1. amorphous In-Zn oxide (In:Zn = 1:1), In atom (bonded to 6 O; to 5 O without the defect; 3.50 Å from the defect) at interstitial H (charge -1; as H on metal; nearest metals In at 1.8 Å, Zn at 2.3 Å, Zn at 2.6 Å, Zn at 2.7 Å and In at 3.2 Å): r²SCAN (remark: not checked against measurements; a learned potential made the glass; usually not the lowest form at this charge; without the cell's charged background, about 0.2 eV higher per unit of positive charge; with the core hole its sign may differ) In 1s BE shift (initial state only) vs. mean In BE of the defect-free film 0.11 eV, In 1s binding energy shift in the initial-state approximation, relative to the same atom without the defect -0.07 eV
2. InGaZnO4 in a low-density amorphous state at 5.24 g/cm³, In atom (with a share of the trapped electrons; neighbours O at 2.12, 2.27 and 2.35 Å; nearest metal Zn at 3.06 Å; 4.08 Å from the defect) at interstitial H (charge -1; as a hydroxyl; nearest metals Ga at 2.4 Å, Zn at 2.8 Å, In at 2.9 Å, Ga at 3.0 Å and Ga at 3.2 Å): r²SCAN (remark: not checked against measurements; a learned potential made the glass; it may ionize in a larger cell; metals trap two of the electrons, and in HSE06 such forms are almost never as stable as charge +1; includes a lasting rearrangement of the glass; without the cell's charged background, about 0.2 eV higher per unit of positive charge; with the core hole its sign may differ) In 1s BE shift (initial state only) vs. mean In BE of the defect-free film -0.22 eV, In 1s binding energy shift in the initial-state approximation, relative to the same atom without the defect -0.31 eV
3. amorphous In-Ga-Zn oxide (In:Ga:Zn = 2:1:1), In atom (bonded to 6 O; 3.84 Å from the defect) at an O vacancy holding one H (charge -1; as H on metal; the missing O was bonded to 2 In and 2 Zn; nearest metals Zn at 1.5 Å, Zn at 2.1 Å, In at 2.5 Å, In at 2.5 Å and In at 2.9 Å): r²SCAN (remark: not checked against measurements; a learned potential made the glass; it may ionize in a larger cell; metals trap two of the electrons, and in HSE06 such forms are almost never as stable as charge +1; includes a lasting rearrangement of the glass; without the cell's charged background, about 0.2 eV higher per unit of positive charge; with the core hole its sign may differ) In 1s BE shift (initial state only) vs. mean In BE of the defect-free film -0.27 eV, In 1s binding energy shift in the initial-state approximation, relative to the same atom without the defect 0.03 eV
4. amorphous indium gallium zinc oxide with an atomic ratio of In:Ga:Zn = 4:2:3, In atom (bonded to 5 O; 3.70 Å from the defect) at interstitial H (charge +1; as a hydroxyl; nearest metals Zn at 2.3 Å, Zn at 2.6 Å, Zn at 2.7 Å, In at 2.8 Å and In at 2.8 Å): r²SCAN (remark: not checked against measurements; a learned potential made the glass; without the cell's charged background, about 0.2 eV higher per unit of positive charge; with the core hole its sign may differ) In 1s BE shift (initial state only) vs. mean In BE of the defect-free film 0.23 eV, In 1s binding energy shift in the initial-state approximation, relative to the same atom without the defect 0.01 eV